Computed values

Compound  Symmetry  System  Method  Remark  Result
gaseous NiHI  -  -  ωB97M-V//PBE0-D3(BJ)  -  energy of the BS singlet above the triplet 46.3 kJ mol⁻¹
bare WC(0001), ending in W  -  reaction Hf(NMe2)4 → Hf(NMe2)3* + NMe2* (Hf(NMe2)4 = tetrakis(dimethylamido)hafnium), 0.88 nm² cell  r²SCAN+rVV10  crowded by its periodic images  atoms-in-molecules (AIM) charge of the reacting Hf atom at the transition state 2.13 e; atoms-in-molecules (AIM) charge of the reacting N atom at the transition state -1.23 e
amorphous oxide with a metal composition of In:Ga:Zn = 1:3:2  -  In atom (neighbours O at 2.06, 2.09, 2.22, 2.36 and 2.42 Å; nearest metal Zn at 2.93 Å; 2.07 Å from the defect) with the most spin in its sphere at an O vacancy (charge +1; the missing O was bonded to 2 In, 1 Ga and 1 Zn; nearest metals In at 2.1 Å, Zn at 2.2 Å, In at 2.4 Å, Ga at 3.0 Å and Zn at 3.1 Å)  HSE06 on r²SCAN geometries  not checked against measurements; a learned potential made the glass; this method's Ga and In couplings were 30 to 70% too small in two measured radicals; the isotropic part lacks core polarization; this form is never the stable one in HSE06  Fermi contact term for ¹¹⁵In 2631 MHz; ¹¹⁵In HFCC (smallest-magnitude principal component) 2572 MHz; principal ¹¹⁵In hyperfine coupling constant of intermediate magnitude 2575 MHz; ¹¹⁵In HFCC (largest-magnitude principal component) 2747 MHz
the reaction Mo(NH3)Br2* → Mo(NH3)Br* + Br* on Mo/N-terminated β-Mo2N(001)  -  -  harmonic transition-state theory on RPBE//rev-vdW-DF2  -  log10 of the rate constant of the forward reaction in s⁻¹ at 200 °C 6.6; log10 of the rate constant of the forward reaction in s⁻¹ at 300 °C 7.7; log10 of the rate constant of the forward reaction in s⁻¹ at 400 °C 8.5; log10 k<sub>b</sub> (s⁻¹ per site, unit coverages) at 300 °C 8.5
beta-trisilicon tetranitride  P6<sub>3</sub>/m, hexagonal  zirconium-on-silicon substitution, most stable geometry for each charge state  HSE06  the supercell may bias an open shell's anisotropy; not checked against measurements  (0/-1) charge transition level above the VBM at -1.5% hydrostatic volume change 4.524 eV; (0/-1) charge transition level above the VBM at +1.5% hydrostatic volume change 4.442 eV; thermodynamic transition level ε(0/-1) relative to the valence band maximum under -2% biaxial strain in the (001) plane 4.551 eV; thermodynamic transition level ε(0/-1) relative to the valence band maximum under +2% biaxial strain in the (001) plane 4.463 eV; CTL (0/-1) from the valence band edge at -1% strain, [100] uniaxial loading, most favourable orientation 4.468 eV; CTL (0/-1) from the valence band edge at +1% strain, [100] uniaxial loading, most favourable orientation 4.449 eV
In adatom on a free-standing 1H-WSe<sub>2</sub> monolayer containing a single top-layer Se vacancy  -  saddle-point geometry for through-sheet diffusion  r²SCAN+rVV10  -  deformation energy of the sheet 7.03 eV
gaseous Mg(SiH3)Cl  -  name: chloro(silyl)magnesium  r²SCAN-D4//ωB97X-D3(BJ)  not checked against measurements  vertical ionization potential 9.44 eV; adiabatic ionization energy (AIE) 8.78 eV; EA (vertical) 0.20 eV; adiabatic electron affinity 0.97 eV; negative-ion vertical detachment energy 1.57 eV
zinc-blende aluminium phosphide  F-43m, cubic  sulfur-on-phosphorus substitution, 1×10²⁰ cm⁻³ of defects in the +1 charge state, neglecting phonon-carrier scattering  HSE06 (partly with r²SCAN force constants) + T-matrix and Boltzmann transport  the same calculation in r2SCAN missed its lab check on dopants that give free carriers; the defect's scattering is probably a little low  LTC at 300 K with the defect modelled solely by changes in interatomic force constants 97.5 W/(m K)
CaSn  Cmcm  axes c < a < b  PBEsol + Boltzmann transport with electron-phonon scattering  the same calculation in r2SCAN missed its lab check on Hall coefficients for a constant mean free path  295 K ordinary Hall coeff. (low field, B along a, − for electrons, + for holes) -10.6 ×10⁻¹⁰ m³/C; ordinary R<sub>H</sub> (B ∥ b, B → 0, 295 K) 5.14 ×10⁻¹⁰ m³/C; ordinary Hall coefficient R<sub>0</sub> in the low-field limit (T = 295 K, H ∥ c, negative for electrons) -0.377 ×10⁻¹⁰ m³/C; direction-averaged ordinary low-field Hall coefficient R<sub>H</sub> at 295 K (negative for electrons) -1.94 ×10⁻¹⁰ m³/C; μ<sub>Hall</sub> (295 K, e-ph scattering only, from direction-averaged quantities) 5.0 cm² V⁻¹ s⁻¹
tantalum metal (Ta)  Im-3m, cubic  [001]-oriented step edge on the (110) face, stepped (750) face without reconstruction, monolayer steps, 13.9 Å terrace width, 8-coordinate Ta atom counting bonds up to 3.41 Å  PBEsol  -  outward relaxation perpendicular to the vicinal surface relative to the bulk-terminated position -0.28 Å; mean bond strain with respect to the bulk crystal -3.4 %; occupied d-band center relative to the Fermi level -1.55 eV
baddeleyite (zirconium oxide)  -  complex formed by hydrogen at an interstitial site and an aluminum-on-zirconium substitution, charge 0, atom: O with 3 Zr at 2.06 to 2.13 Å, 2.9 Å from the defect  r²SCAN ΔSCF  such values missed their lab check  O 1s binding energy shift with respect to the corresponding site in the pristine bulk -0.57 eV; O 1s binding energy minus its site-averaged value in the defect-free lattice -0.35 eV; initial-state contribution to the O 1s core-level shift relative to the same site in the perfect crystal -0.59 eV; core-hole screening component of the oxygen 1s XPS chemical shift vs. the same crystallographic site in the defect-free crystal 0.02 eV
NbF<sub>5</sub> on an otherwise clean Cu(111) surface  -  adsorbed as the whole molecule, 1.14 per square nanometre  r²SCAN+rVV10  -  shortest bond length between an Nb atom of the adsorbate and an Cu atom of the surface 3.06 Å; largest Δr(Nb–F) upon adsorption 0.052 Å